DFT results

Calculations on wurtzite AlN with Mg on 4.17% of the cation sites and Hf on 4.17% of the cation sites (stress-free, one quasi-random Al44Mg2Hf2N48 cell, single domain) with DFT-HSE06 (remark: the same calculation in r2SCAN+rVV10 missed its lab check) yield a piezoelectric constant d33 of 7.0 pm/V, a piezoelectric constant d31 of -2.8 pm/V, a piezoelectric constant d15 of -2.7 pm/V and a piezoelectric constant d33,f of a clamped film (along c) of 5.12 pm/V. With DFT-HSE06, we obtain for polar orthorhombic (Pca21) HfO2 with Mg on 3.12% of the cation sites and compensating vacancies on 1.56% of the O sites (stress-free, one quasi-random Hf31MgO63 cell, single domain, axis 1 the long one and 3 along the polarization as counted from fluorite) (remark: not checked against measurements) a piezoelectric constant d33 of -1.4 pm/V, a piezoelectric constant d31 of -3.9 pm/V, a piezoelectric constant d32 of -1.7 pm/V, a piezoelectric constant d15 of -3.8 pm/V, a piezoelectric constant d24 of 5.5 pm/V and a piezoelectric constant d33,f of a clamped film (along c) of -2.92 pm/V. With DFT-HSE06, we obtain for Sb-doped wurtzite GaN with Sb on 33.3% of cation sites (zero stress, one Ga$_{32}$Sb$_{16}$N$_{48}$ special quasirandom structure (SQS), single-domain) (remark: the same calculation in r2SCAN+rVV10 missed its lab check; functionals disagree widely) a piezoelectric constant d33 of -18.9 pm/V and a piezoelectric constant d33,f of a clamped film (along c) of -18.81 pm/V. With DFT-HSE06, we obtain for wurtzite Al$_{0.67}$Sc$_{0.33}$N with Mg on 6.25% of the cation sites and compensating vacancies on 2.08% of the N sites (zero stress, one Al$_{29}$Sc$_{16}$Mg$_{3}$N$_{47}$ special quasirandom structure (SQS), single-domain) (remark: the same calculation in r2SCAN+rVV10 missed its lab check) a piezoelectric constant d33 of 28.1 pm/V, a piezoelectric constant d31 of -9.7 pm/V, a piezoelectric constant d15 of -2.6 pm/V and a piezoelectric constant d33,f of a clamped film (along c) of 14.74 pm/V. With DFT-PBEsol, we obtain for Y-doped wurtzite Al$_{0.83}$Sc$_{0.17}$N with Y on 16.7% of cation sites (zero stress, one Al$_{32}$Sc$_{8}$Y$_{8}$N$_{48}$ special quasirandom structure (SQS), single-domain) (remark: the same calculation in r2SCAN+rVV10 missed its lab check) a piezoelectric constant d33 of 22.8 pm/V, a piezoelectric constant d31 of -8.9 pm/V, a piezoelectric constant d15 of -4.1 pm/V and a piezoelectric constant d33,f of a clamped film (along c) of 11.86 pm/V. Calculations on wurtzite Al0.75Sc0.25N with La on 8.33% of the cation sites (stress-free, one quasi-random Al32Sc12La4N48 cell, single domain) with DFT-r2SCAN (remark: the same calculation in r2SCAN+rVV10 missed its lab check) yield a piezoelectric constant d33 of 15.3 pm/V, a piezoelectric constant d31 of -5.9 pm/V, a piezoelectric constant d15 of -5.0 pm/V and a piezoelectric constant d33,f of a clamped film (along c) of 9.45 pm/V. With DFT-HSE06, we obtain for Hf$_{0.5}$Zr$_{0.5}$O$_{2}$ (polar orthorhombic, No. 29) doped with Gd on 6.25% of cation sites and F on 3.12% of anion sites (stress-free, one Hf$_{15}$Zr$_{15}$Gd$_{2}$O$_{62}$F$_{2}$ SQS, monodomain, 1 = long axis, 3 = polarization direction with fluorite as the nonpolar reference) (remark: not checked against measurements) a piezoelectric constant d33 of -1.7 pm/V, a piezoelectric constant d31 of -4.2 pm/V, a piezoelectric constant d32 of -2.0 pm/V, a piezoelectric constant d15 of -4.0 pm/V, a piezoelectric constant d24 of 6.4 pm/V and a piezoelectric constant d33,f of a clamped film (along c) of -3.41 pm/V. With DFT (LDA), we obtain for silicon-doped wurtzite Al$_{0.67}$Sc$_{0.33}$N (6.25% of the cation sites) with 2.08% compensating cation vacancies (zero stress, one Al$_{28}$Sc$_{16}$Si$_{3}$N$_{48}$ special quasirandom structure (SQS), single-domain) (remark: the same calculation in r2SCAN+rVV10 missed its lab check) a piezoelectric constant d33 of 28.7 pm/V, a piezoelectric constant d31 of -9.8 pm/V, a piezoelectric constant d15 of -3.5 pm/V and a piezoelectric constant d33,f of a clamped film (along c) of 14.69 pm/V. Calculations on Pca2₁ HfO$_{2}$ with 3.12% Ca on cation sites, compensated by vacancies on 1.56% of O sites (stress-free, one Hf$_{31}$CaO$_{63}$ SQS, monodomain, 1 = long axis, 3 = polarization direction with fluorite as the nonpolar reference) with DFT-PBEsol (remark: not checked against measurements) yield a piezoelectric constant d33 of -1.8 pm/V, a piezoelectric constant d31 of -2.1 pm/V, a piezoelectric constant d32 of -2.2 pm/V, a piezoelectric constant d15 of -2.4 pm/V, a piezoelectric constant d24 of 7.2 pm/V and a piezoelectric constant d33,f of a clamped film (along c) of -3.22 pm/V. Calculations on wurtzite Zn$_{0.67}$Mg$_{0.33}$O with Li on 8.33% of the cation sites and compensating vacancies on 4.17% of the O sites (zero stress, one Zn$_{28}$Mg$_{16}$Li$_{4}$O$_{46}$ special quasirandom structure (SQS), single-domain) with DFT-HSE06 (remark: the same calculation in r2SCAN+rVV10 missed its lab check) yield a piezoelectric constant d33 of 14.3 pm/V, a piezoelectric constant d31 of -6.2 pm/V, a piezoelectric constant d15 of -9.1 pm/V and a piezoelectric constant d33,f of a clamped film (along c) of 7.98 pm/V. Calculations on Mg-substituted wurtzite ZnO (50% of all cation sites) with substitution limited to every second c-plane cation layer (Zn$_{24}$Mg$_{24}$O$_{48}$ supercell, cell relaxed to zero stress, no domain walls) with DFT-PBEsol (remark: the same calculation in r2SCAN+rVV10 missed its lab check) yield a piezoelectric constant d33 of 17.7 pm/V, a piezoelectric constant d31 of -7.6 pm/V, a piezoelectric constant d15 of -10.4 pm/V and a piezoelectric constant d33,f of a clamped film (along c) of 8.89 pm/V. With r²SCAN+rVV10, we obtain for wurtzite GaN with Zn on 6.25% of the cation sites and Mo on 2.08% of the cation sites (stress-free, one quasi-random Ga44Zn3MoN48 cell, single domain) (remark: this method missed its lab check) a piezoelectric constant d33 of 2.9 pm/V, a piezoelectric constant d31 of -1.5 pm/V, a piezoelectric constant d15 of -3.2 pm/V and a piezoelectric constant d33,f of a clamped film (along c) of 2.09 pm/V. With r²SCAN+rVV10, we obtain for Ce-substituted Pca2₁ HfO$_{2}$, 12.5% of cation sites (stress-free, one Hf$_{28}$Ce$_{4}$O$_{64}$ SQS, monodomain, 1 = long axis, 3 = polarization direction with fluorite as the nonpolar reference) (remark: not checked against measurements) a piezoelectric constant d33 of -2.8 pm/V, a piezoelectric constant d31 of -2.4 pm/V, a piezoelectric constant d32 of -1.6 pm/V, a piezoelectric constant d15 of -2.0 pm/V, a piezoelectric constant d24 of 7.1 pm/V and a piezoelectric constant d33,f of a clamped film (along c) of -4.07 pm/V. Calculations on Ti-substituted Pca2₁ ZrO$_{2}$, 18.8% of cation sites (stress-free, one Zr$_{26}$Ti$_{6}$O$_{64}$ SQS, monodomain, 1 = long axis, 3 = polarization direction with fluorite as the nonpolar reference) with DFT (LDA) (remark: not checked against measurements; uncertain, as one strain is very soft; functionals disagree widely) yield a piezoelectric constant d33 of -3.7 pm/V. With DFT-HSE06, we obtain for Zn-doped wurtzite BeO with Zn on 41.7% of cation sites (zero stress, one Be$_{28}$Zn$_{20}$O$_{48}$ special quasirandom structure (SQS), single-domain) (remark: not checked against measurements; uncertain, as one strain is very soft) a piezoelectric constant d33 of 3.1 pm/V, a piezoelectric constant d31 of -0.7 pm/V and a piezoelectric constant d15 of 1.2 pm/V. With r²SCAN+rVV10, we obtain for Pca2₁ ZrO$_{2}$ with 6.25% Pr on cation sites, compensated by vacancies on 1.56% of O sites (stress-free, one Zr$_{30}$Pr$_{2}$O$_{63}$ SQS, monodomain, 1 = long axis, 3 = polarization direction with fluorite as the nonpolar reference) (remark: not checked against measurements) a piezoelectric constant d33 of -3.2 pm/V, a piezoelectric constant d31 of -2.2 pm/V, a piezoelectric constant d32 of -3.6 pm/V, a piezoelectric constant d15 of -3.4 pm/V, a piezoelectric constant d24 of 8.5 pm/V and a piezoelectric constant d33,f of a clamped film (along c) of -5.05 pm/V.